compound & space group & system & method & remark & result & experiment \\
\hline
Ru₃PtNiSi₅ & P4mm & - & DFT (r2SCAN) & - & electronic DOS in a window of about ±0.2 eV centered on the Fermi energy 0.232 states/eV per atom & - \\
ordered W₀.₅Mo₀.₅N & P3m1 & uniaxial strain ε = +1.2% along [11-20] & DFT (PBEsol) & - & electronic DOS in a window of about ±0.2 eV centered on the Fermi energy 0.341 states/eV per atom; strain energy per atom 2.373 meV atom⁻¹; tension-positive uniaxial stress 6.407 GPa & - \\
WReS₃Se & - & two-dimensional (2D) nanosheet, uniaxial strain of +3% in the sheet plane, transverse to the shortest primitive vector, no Poisson relaxation & DFT (PBE) & doubtful: the cell may not be fully relaxed & electronic DOS in a window of about ±0.2 eV centered on the Fermi energy 0.855 states/eV per atom; strain energy per atom 27.03 meV atom⁻¹; uniaxial stress (tension positive) 2.319 N/m & - \\
Na₆SiSe & P-6m2 & - & SCAN & - & electronic DOS in a window of about ±0.2 eV centered on the Fermi energy 0.221 states/eV per atom & - \\
BiRuO₃ & R3c & - & WC & - & electronic DOS in a window of about ±0.2 eV centered on the Fermi energy 0.697 states/eV per atom & - \\
ScNbVMo & Pm & uniaxial strain ε = +1.5% along [100] & vdW-DF-cx & - & electronic DOS in a window of about ±0.2 eV centered on the Fermi energy 1.291 states/eV per atom; average v_F 2.814 10⁵ m/s & - \\
TiHfCN & P4/mmm & biaxial ε_∥ = +2%, (001) plane & DFT (r2SCAN) & - & electronic DOS in a window of about ±0.2 eV centered on the Fermi energy 0.302 states/eV per atom; average v_F 6.643 10⁵ m/s; strain energy per atom 15.36 meV atom⁻¹; half-trace of the in-plane stress tensor (compression negative) 10.66 GPa & - \\
hexagonal manganese monoantimonide & - & lattice parameters set to MnBi values & DFT (PBE) & - & electronic DOS in a window of about ±0.2 eV centered on the Fermi energy 0.523 states/eV per atom; electron spin polarization in an energy window around E_F 7.22 %; maximum spin magnetic moment on a single atom 3.377 μ_B & unstrained MnSb (P63/mmc): ordered moment = 3.3 μB (powder, for Mn, 293 K, form factor extrapolated to H = 0, neutron diffraction) \\
MnFeNi & P3m1 & - & DFT (LDA) & - & electronic DOS in a window of about ±0.2 eV centered on the Fermi energy 1.246 states/eV per atom; average v_F 2.874 10⁵ m/s & - \\
LuNbSe₄ & P-6m2 & - & PBE+D3(BJ) & - & electronic DOS in a window of about ±0.2 eV centered on the Fermi energy 1.067 states/eV per atom & - \\
VSnS₃Se & P3m1 & - & PBE+D3(BJ) & - & electronic DOS in a window of about ±0.2 eV centered on the Fermi energy 0.407 states/eV per atom; electron spin polarization in an energy window around E_F 73.57 %; maximum spin magnetic moment on a single atom 1.183 μ_B & - \\
Zr2VCN2 & P-3m1 & - & DFT (PBE) & doubtful & electronic DOS in a window of about ±0.2 eV centered on the Fermi energy 0.457 states/eV per atom; orientationally averaged unscreened plasma frequency 4.040 eV; bare in-plane plasma frequency ω_p,ab 4.082 eV; bare c-axis plasma frequency ω_p,c 3.955 eV; mean ρ_0 × λ over crystal directions 13.87 10⁻¹⁶ Ω m²; ρλ perpendicular to the c-axis 12.19 10⁻¹⁶ Ω m² & - \\